At the r²SCAN level, La2B3N3 in Imm2 shows a highest zone-centre vibrational wavenumber excluding the longitudinal-optical (LO) shift of 1284 cm⁻¹, a lowest optical phonon frequency of 102 cm⁻¹ and an RMS phonon frequency of 600 cm⁻¹.